Calculations on the (001) face of NbIrSi (niobium iridium silicide) [No. 62] (10.9 Å thick layer) with GGA-PBEsol yield a mean distance to the nearest neighbour of 2.470 Å, a distance between the film's outermost nuclei of 9.361 Å and a shortest distance between two atoms of 2.358 Å.
With GGA-PBE, we obtain for the (001) face of RuRhO4 (ruthenium rhodium oxide) [No. 14] (7.7 Å thick layer) a mean distance to the nearest neighbour of 1.920 Å, a distance between the film's outermost nuclei of 6.590 Å and a shortest distance between two atoms of 1.840 Å.
With r²SCAN, we obtain for the (001) surface of rock-salt ZrN [Fm-3m] (13.7 Å film) a mean distance to the nearest neighbour of 2.238 Å, a distance between the film's outermost nuclei of 11.57 Å and a shortest distance between two atoms of 2.140 Å.
With GGA-PBE, we obtain for the (11-20) face of HgCdSeTe [No. 160] (4.6 Å thick layer) a mean distance to the nearest neighbour of 2.663 Å, a distance between the film's outermost nuclei of 3.017 Å and a shortest distance between two atoms of 2.600 Å.
With PBE+D3(BJ), we obtain for an ultrathin sheet of CdI2-type hafnium disulphide (3-layer slab) a mean distance to the nearest neighbour of 2.543 Å, a height between the outermost atoms of 14.47 Å and a mean spacing of the layers of 5.777 Å.
Calculations on the (110) face of orthorhombic tridymite (silicon dioxide) [No. 20] (13.1 Å thick layer) with GGA-PBEsol yield a mean distance to the nearest neighbour of 1.605 Å and a shortest distance between two atoms of 1.544 Å.
With r²SCAN, we obtain for the (010) face of TiGeO4 [No. 65] (6.5 Å thick layer) a mean distance to the nearest neighbour of 1.845 Å, a distance between the film's outermost nuclei of 5.944 Å and a shortest distance between two atoms of 1.786 Å.
With GGA-PBEsol, we obtain for the (10-10) face of LiTlGe (lithium thallium germanide) [No. 186] (7.8 Å thick layer) a mean distance to the nearest neighbour of 2.657 Å, a distance between the film's outermost nuclei of 5.678 Å and a shortest distance between two atoms of 2.475 Å.
With DFT-LDA, we obtain for the (001) face of AuAg3 intermetallic [No. 12] (9.8 Å thick layer) a mean distance to the nearest neighbour of 2.778 Å, a distance between the film's outermost nuclei of 8.836 Å and a shortest distance between two atoms of 2.746 Å.
With GGA-PBE, we obtain for the (100) face of Ti2Mo2CN [No. 44] (8.4 Å thick layer) a mean distance to the nearest neighbour of 2.020 Å, a distance between the film's outermost nuclei of 6.683 Å and a shortest distance between two atoms of 1.951 Å.
With GGA-PBEsol, we obtain for the (11-20) face of L11 PtCu [No. 166] (5.4 Å thick layer) a mean distance to the nearest neighbour of 2.556 Å, a distance between the film's outermost nuclei of 3.947 Å and a shortest distance between two atoms of 2.536 Å.
With GGA-PBE, we obtain for the (11-20) face of yttrium orthoaluminate (YAlO3) [No. 167] (10.6 Å thick layer) a mean distance to the nearest neighbour of 1.950 Å, a distance between the film's outermost nuclei of 9.867 Å and a shortest distance between two atoms of 1.830 Å.